Computed values

According to GGA-PBEsol, HfTiMoPd (P4mm) has an average volume per atom of 16.5 A^3/atom.
At the vdW-DF2 level, ordered In$_{0.75}$Ga$_{0.25}$Sb (No. 115) shows an average volume per atom of 38.3 A^3/atom.